Calculations on Ir_5 cluster adsorbed on Rh(111) (lowest-lying isomer found, unreacted with the support) with PBEsol (remark: the same calculation in r2SCAN+rVV10 missed its lab check) yield a binding energy per atom relative to isolated adatoms (positive = bound) of 1.17 eV, a single-atom removal energy, referenced to an isolated adatom on the surface of 1.78 eV, an energy per atom relative to the bulk metal of 1.36 eV, an average binding energy per atom of the supported cluster, free-atom reference (positive = bound) of 7.02 eV and a fragmentation energy into adsorbed clusters of 3 and 2 atoms of 2.18 eV.
Calculations on Ru_2 on O-terminated TiN(111), O filling every site of the next N layer (lowest-lying isomer found, unreacted with the support) with r2SCAN+rVV10 (remark: this method missed its lab check; rests on an intact structure that is metastable against reacting with the surface; its magnetic state differs between methods; an idealized termination) yield a binding energy per atom relative to isolated adatoms (positive = bound) of -0.15 eV, a single-atom removal energy, referenced to an isolated adatom on the surface of -0.29 eV, an energy per atom relative to the bulk metal of 3.93 eV and an average binding energy per atom of the supported cluster, free-atom reference (positive = bound) of 2.74 eV.
Calculations on a 6-atom Co cluster on θ-TaN(0001), with a full layer of NH in the places of the next N (lowest form found, unreacted with the surface) with PBEsol (remark: the same calculation in r2SCAN+rVV10 missed its lab check; rests on an intact structure that is metastable against reacting with the surface; an idealized termination) yield a binding energy per atom relative to isolated adatoms (positive = bound) of 0.21 eV, a single-atom removal energy, referenced to an isolated adatom on the surface of 0.26 eV, an energy per atom relative to the bulk metal of 2.00 eV, an average binding energy per atom of the supported cluster, free-atom reference (positive = bound) of 3.82 eV, a fragmentation energy into adsorbed clusters of 4 and 2 atoms of 0.90 eV and a fragmentation energy into adsorbed clusters of 3 and 3 atoms of -2.90 eV.
Calculations on iridium cluster (5 atoms) on SiO2 (α-cristobalite, (101) surface, 4.9 Si-CH3 per nm²) (lowest-lying isomer found, unreacted with the support) with r2SCAN+rVV10 (remark: this method missed its lab check; rests on an intact structure that is metastable against reacting with the surface) yield a binding energy per atom relative to isolated adatoms (positive = bound) of 3.27 eV, a single-atom removal energy, referenced to an isolated adatom on the surface of 3.70 eV, an energy per atom relative to the bulk metal of 3.67 eV, an average binding energy per atom of the supported cluster, free-atom reference (positive = bound) of 3.91 eV and a fragmentation energy into adsorbed clusters of 3 and 2 atoms of 4.21 eV.
Calculations on Rh_3 on clean AlN(10-10) (lowest-lying isomer found, unreacted with the support) with rev-vdW-DF2 (remark: the same calculation in r2SCAN+rVV10 missed its lab check) yield a binding energy per atom relative to isolated adatoms (positive = bound) of 0.76 eV, a single-atom removal energy, referenced to an isolated adatom on the surface of 1.08 eV, an energy per atom relative to the bulk metal of 1.68 eV and an average binding energy per atom of the supported cluster, free-atom reference (positive = bound) of 4.44 eV.
Calculations on a 4-atom Co cluster on monolayer WS2 (lowest form found, unreacted with the surface) with r2SCAN+rVV10 (remark: this method missed its lab check) yield a binding energy per atom relative to isolated adatoms (positive = bound) of 0.62 eV and an average binding energy per atom of the supported cluster, free-atom reference (positive = bound) of 2.76 eV.
Calculations on Ti 5-atom cluster on the bare (001) face of tetragonal W2N (β-Mo2N-type) (lowest-lying isomer found, unreacted with the support) with r2SCAN+rVV10 (remark: this method missed its lab check; a larger cell may hold a lower, longer shape; rests on an intact structure that is metastable against reacting with the surface; the slab's magnetism may be an artefact; the surface is metastable, as it has a lower form) yield a binding energy per atom relative to isolated adatoms (positive = bound) of 0.42 eV, a single-atom removal energy, referenced to an isolated adatom on the surface of 0.38 eV, an energy per atom relative to the bulk metal of -0.29 eV, an average binding energy per atom of the supported cluster, free-atom reference (positive = bound) of 5.16 eV and a fragmentation energy into adsorbed clusters of 3 and 2 atoms of 1.35 eV.
With r2SCAN+rVV10, we obtain for a supported Bi_5 cluster on a graphene sheet (lowest-lying isomer found, unreacted with the support) (remark: this method missed its lab check) a binding energy per atom relative to isolated adatoms (positive = bound) of 1.78 eV, a single-atom removal energy, referenced to an isolated adatom on the surface of 1.25 eV, an average binding energy per atom of the supported cluster, free-atom reference (positive = bound) of 1.96 eV and a fragmentation energy into adsorbed clusters of 3 and 2 atoms of 2.30 eV.
With rev-vdW-DF2, we obtain for a 4-atom Au nanocluster on the clean (10-10) face of wurtzite-type ZnO (lowest-lying isomer found, unreacted with the support) (remark: the same calculation in r2SCAN+rVV10 missed its lab check; a larger cell may hold a lower, longer shape) a binding energy per atom relative to isolated adatoms (positive = bound) of 0.99 eV, a single-atom removal energy, referenced to an isolated adatom on the surface of 1.76 eV, an energy per atom relative to the bulk metal of 0.90 eV, an average binding energy per atom of the supported cluster, free-atom reference (positive = bound) of 2.47 eV and a fragmentation energy into adsorbed clusters of 2 and 2 atoms of 0.47 eV.
With PBEsol, we obtain for Mo_3 cluster adsorbed on Cu(111) (lowest-lying isomer found, unreacted with the support) (remark: the same calculation in r2SCAN+rVV10 missed its lab check) a binding energy per atom relative to isolated adatoms (positive = bound) of 2.06 eV, a single-atom removal energy, referenced to an isolated adatom on the surface of 2.75 eV, an energy per atom relative to the bulk metal of 2.19 eV and an average binding energy per atom of the supported cluster, free-atom reference (positive = bound) of 4.93 eV.
Calculations on a 3-atom Ru cluster on β-Si3N4(0001) with 6.0 Si-H and 6.0 NH per nm² (lowest form found, including any reaction with the surface) with r2SCAN+rVV10 (remark: this method missed its lab check; it reacts with the surface, and a lower structure may well be missing) yield a binding energy per atom relative to isolated adatoms (positive = bound) of 1.49 eV, an energy per atom relative to the bulk metal of 2.68 eV and an average binding energy per atom of the supported cluster, free-atom reference (positive = bound) of 3.99 eV.
With rev-vdW-DF2, we obtain for a 2-atom Mg cluster on bare α-Al2O3(0001) (lowest form found, unreacted with the surface) (remark: the same calculation in r2SCAN+rVV10 missed its lab check) a binding energy per atom relative to isolated adatoms (positive = bound) of -0.08 eV, a single-atom removal energy, referenced to an isolated adatom on the surface of -0.15 eV, an energy per atom relative to the bulk metal of 0.21 eV and an average binding energy per atom of the supported cluster, free-atom reference (positive = bound) of 1.16 eV.
Calculations on a 4-atom Re cluster on monolayer WSe2 (lowest form found, unreacted with the surface) with HSE06+D3(BJ)//r2SCAN+rVV10 (remark: the same calculation in r2SCAN+rVV10 missed its lab check; rests on an intact structure that is metastable against reacting with the surface) yield a binding energy per atom relative to isolated adatoms (positive = bound) of 2.59 eV and a fragmentation energy into adsorbed clusters of 2 and 2 atoms of 3.64 eV.
With RPBE, we obtain for a 2-atom Ag cluster on Ru(0001), with a full layer of H in fcc hollows (lowest-lying isomer found, unreacted with the support) (remark: the same calculation in r2SCAN+rVV10 missed its lab check) a binding energy per atom relative to isolated adatoms (positive = bound) of 0.06 eV, a single-atom removal energy, referenced to an isolated adatom on the surface of 0.13 eV, an energy per atom relative to the bulk metal of 0.84 eV and an average binding energy per atom of the supported cluster, free-atom reference (positive = bound) of 1.18 eV.
Calculations on Au ad-cluster of 6 atoms on a freestanding MoS2 sheet one layer thick, lacking one in 16 of its top S atoms (lowest-lying isomer found, unreacted with the support) with PBEsol (remark: the same calculation in r2SCAN+rVV10 missed its lab check; each separated part has a vacancy of its own) yield a binding energy per atom relative to isolated adatoms (positive = bound) of -0.48 eV, a single-atom removal energy, referenced to an isolated adatom on the surface of -0.75 eV, a fragmentation energy into adsorbed clusters of 4 and 2 atoms of -0.18 eV and a fragmentation energy into adsorbed clusters of 3 and 3 atoms of -0.18 eV.
Calculations on Re2/H-Si(111), with one H on every top Si atom (lowest-energy isomer located, incl. any surface reaction) with rev-vdW-DF2 (remark: the same calculation in r2SCAN+rVV10 missed its lab check; it reacts with the surface, and a lower structure may well be missing) yield a binding energy per atom relative to isolated adatoms (positive = bound) of 0.24 eV, an energy per atom relative to the bulk metal of 3.21 eV and an average binding energy per atom of the supported cluster, free-atom reference (positive = bound) of 4.87 eV.
Calculations on the clean m-ZrO2(-111) surface with an adsorbed Cu_3 cluster (lowest-lying isomer found, unreacted with the support) with PBEsol (remark: the same calculation in r2SCAN+rVV10 missed its lab check) yield a binding energy per atom relative to isolated adatoms (positive = bound) of 0.98 eV, a single-atom removal energy, referenced to an isolated adatom on the surface of 1.02 eV, an energy per atom relative to the bulk metal of 1.65 eV and an average binding energy per atom of the supported cluster, free-atom reference (positive = bound) of 2.43 eV.
With rev-vdW-DF2, we obtain for Cu5/Si0.5Ge0.5(100)-(2×1):H (one H per surface dimer atom) (lowest-lying isomer found, unreacted with the support) (remark: the same calculation in r2SCAN+rVV10 missed its lab check; an atom lies within the surface; includes the cost of raising sunken adatoms to the surface; rests on an intact structure that is metastable against reacting with the surface) a binding energy per atom relative to isolated adatoms (positive = bound) of 0.67 eV and a single-atom removal energy, referenced to an isolated adatom on the surface of 0.91 eV.
Calculations on Au_2 on clean GaN(10-10) (lowest-lying isomer found, unreacted with the support) with rev-vdW-DF2 (remark: the same calculation in r2SCAN+rVV10 missed its lab check) yield a binding energy per atom relative to isolated adatoms (positive = bound) of 0.62 eV, a single-atom removal energy, referenced to an isolated adatom on the surface of 1.25 eV, an energy per atom relative to the bulk metal of 0.75 eV and an average binding energy per atom of the supported cluster, free-atom reference (positive = bound) of 2.62 eV.
With PBEsol, we obtain for Ir_2 cluster adsorbed on Al(111) (lowest-energy isomer located, incl. any surface reaction) (remark: the same calculation in r2SCAN+rVV10 missed its lab check; it reacts with the surface, and a lower structure may well be missing) a binding energy per atom relative to isolated adatoms (positive = bound) of 0.39 eV, an energy per atom relative to the bulk metal of 0.43 eV and an average binding energy per atom of the supported cluster, free-atom reference (positive = bound) of 7.95 eV.
With r2SCAN+rVV10, we obtain for a 3-atom In cluster on Mo(110) (lowest form found, unreacted with the surface) (remark: this method missed its lab check) a binding energy per atom relative to isolated adatoms (positive = bound) of 0.17 eV, a single-atom removal energy, referenced to an isolated adatom on the surface of 0.26 eV and an average binding energy per atom of the supported cluster, free-atom reference (positive = bound) of 3.51 eV.
Calculations on Rh_3 adsorbed on a 2D h-BN monolayer (lowest-lying isomer found, unreacted with the support) with r2SCAN+rVV10 (remark: this method missed its lab check) yield a binding energy per atom relative to isolated adatoms (positive = bound) of 1.39 eV, a single-atom removal energy, referenced to an isolated adatom on the surface of 2.44 eV, an energy per atom relative to the bulk metal of 3.40 eV and an average binding energy per atom of the supported cluster, free-atom reference (positive = bound) of 2.39 eV.
Calculations on Rh_2 cluster on clean Si-Co-Si-trilayer-terminated CoSi2(111) (lowest-energy isomer located, incl. any surface reaction) with r2SCAN+rVV10 (remark: this method missed its lab check; it reacts with the surface, and a lower structure may well be missing) yield a binding energy per atom relative to isolated adatoms (positive = bound) of -0.79 eV, an energy per atom relative to the bulk metal of -0.09 eV and an average binding energy per atom of the supported cluster, free-atom reference (positive = bound) of 5.88 eV.
With RPBE, we obtain for Re_6 cluster adsorbed on W(110) (lowest-lying isomer found, unreacted with the support) (remark: the same calculation in r2SCAN+rVV10 missed its lab check) a binding energy per atom relative to isolated adatoms (positive = bound) of 0.16 eV, a single-atom removal energy, referenced to an isolated adatom on the surface of 0.40 eV, an energy per atom relative to the bulk metal of 0.64 eV, an average binding energy per atom of the supported cluster, free-atom reference (positive = bound) of 6.41 eV, a fragmentation energy into adsorbed clusters of 4 and 2 atoms of 0.82 eV and a fragmentation energy into adsorbed clusters of 3 and 3 atoms of 0.82 eV.